When BaCa2Au2 [Cmc21] is calculated with PET-MAD-S 1.6 (machine-learned potential), the V/N is 31.3 Å^3/atom.
We ran HSE06 hybrid DFT on CaRh2Al2(100) surface [P4/mbm, no. 127] (7.4 Å thick film) (remark: doubtful) and found that its work function is 4.31 eV.
We ran DFT-LDA on a (100) film of Ta5Ga3 (about 10 Å thick) and found that its average DOS within approximately ±0.2 eV of the Fermi level is 0.833 states/eV per atom.
We ran HISS on a neutral O interstitial in MgSc2MoO6 [R3, no. 146] (periodic cell with 40 atoms) and found that its theoretical electronic gap between occupied and empty levels is 2.385 eV, its total magnetization of the cell is 6 Bohr magnetons and its largest on-site spin moment is 1.252 Bohr magnetons.
When CaAl2Te4 [I422, no. 97] is calculated with PET-MAD-S 1.6 (machine-learned potential), the G_H is 12.89 GPa, the Young's modulus (Voigt–Reuss–Hill average) is 33.65 GPa, the C11 is 34.14 GPa, the C12 is 28.42 GPa, the C13 is 15.95 GPa and the C33 is 76.31 GPa.
When WMo2Se4Te2 [Cm, no. 8] is calculated with DFT-LDA, the theoretical band gap E_g is 0.81 eV.
We ran r2SCAN meta-GGA on Ta5Ru3(110) surface [P4/mmm, no. 123] (9.0 Å thick film) and found that its surface formation energy is 2.51 J m⁻².
We ran r2SCAN meta-GGA on Y5Ir4In [P4/mmm, no. 123] and found that its lattice parameter a is 3.354 Å and its unit-cell edge length c is 18.92 Å.
We ran r2SCAN meta-GGA on Rh2Co [P-3m1, no. 164] and found that its average DOS within approximately ±0.2 eV of the Fermi level is 1.151 states/eV per atom, its spin polarization near the Fermi level is -22.33 % and its largest on-site spin moment is 2.094 Bohr magnetons.
When ScZnIn [P63mc, no. 186] is calculated with DFT (PBEsol), the wavenumber of the lowest-lying optical phonon at the Brillouin zone centre (negative if imaginary) is 91.73 cm-1.
When substitutional Al on the Ga site (12-fold site) in UIrGa5 [P4/mmm, no. 123] (substitution level 1/20) is calculated with r2SCAN+D3(BJ), the substitution energy E_sub is 0.08 eV.
We ran DFT-LDA on substitutional Ga on the Sn site in InSnSb [P3m1, no. 156] (25% Ga doping) and found that its average DOS within approximately ±0.4 eV of the Fermi level is 0.407 states/eV per atom.